{"formula": "MoS2/WSeTe heterobilayer", "xc": "r²SCAN+rVV10 with HSE06 band edges", "electron barrier from the lower sheet into the upper [eV]": -0.917}
{"formula": "LaOI/PtO2 heterobilayer", "xc": "r²SCAN+rVV10 with HSE06 band edges", "electron barrier from the lower sheet into the upper [eV]": 2.27}